| Crystal | Symmetry | Method | Remark | Refractive index at 193 nm |
|---|---|---|---|---|
| AgAu3In5 | I-4m2, no. 119 | DFT-PBEsol | doubtful: two programs disagree under PBEsol | 0.790 |